Computed values

r2SCAN meta-GGA gives ZrRh₂IrB (space group P4/mmm, no. 123) a mean Bader charge on zirconium atoms of 1.90 e, a mean Bader charge on rhodium atoms of -0.52 e, a mean Bader charge on iridium atoms of -0.90 e and a mean Bader charge on boron atoms of 0.04 e.

r2SCAN meta-GGA gives cobalt monogermanide (space group Pnma, no. 62) a mean Bader charge on cobalt atoms of -0.05 e and a mean Bader charge on germanium atoms of 0.05 e.

r2SCAN meta-GGA gives Mg₄CuAu₅ (space group P4/mmm, no. 123) a mean Bader charge on magnesium atoms of 1.62 e, a mean Bader charge on copper atoms of 0.29 e and a mean Bader charge on gold atoms of -1.36 e.

r2SCAN meta-GGA gives Y₂PdSn (space group P2₁/m, no. 11) a mean Bader charge on yttrium atoms of 1.66 e, a mean Bader charge on palladium atoms of -1.75 e and a mean Bader charge on tin atoms of -1.57 e.

r2SCAN meta-GGA gives Ta₆Mo₅Ni (space group Immm, no. 71) a mean Bader charge on tantalum atoms of 0.65 e, a mean Bader charge on molybdenum atoms of -0.60 e and a mean Bader charge on nickel atoms of -0.88 e.

r²SCAN+rVV10 gives BiCdSe2Br (space group Pnma) a mean Bader charge on bismuth atoms of 1.17 e, a mean Bader charge on cadmium atoms of 0.96 e, a mean Bader charge on selenium atoms of -0.76 e and a mean Bader charge on bromine atoms of -0.61 e.

r²SCAN+U gives V₇(PO₄)₆ (space group P1̄, no. 2) a mean Bader charge on vanadium atoms of 1.86 e, a mean Bader charge on phosphorus atoms of 3.89 e and a mean Bader charge on oxygen atoms of -1.51 e.

r2SCAN meta-GGA gives V₅Cu (space group Cmmm, no. 65) a mean Bader charge on vanadium atoms of 0.21 e and a mean Bader charge on copper atoms of -1.03 e.